Computed values

With GGA-PBEsol, we obtain for tetragonal iron monophosphide (space group I41md, tetragonal) (remark: without LO-TO splitting) an ω_max(Γ) of 427 cm-1.